Calculated properties

According to DFT (PBEsol), Ta₂Ag (P3̄m1) has a product of resistivity and electron mean free path, averaged over directions of 8.801 10⁻¹⁶ Ω m², a product of resistivity and electron mean free path in the ab plane of 14.95 10⁻¹⁶ Ω m², a ρ0 × λ (∥ c) of 4.829 10⁻¹⁶ Ω m², a ν_VRH of 0.371, a longitudinal wave speed cL in a polycrystal of 4.066 km s⁻¹ and a polycrystalline transverse sound velocity of 1.843 km s⁻¹.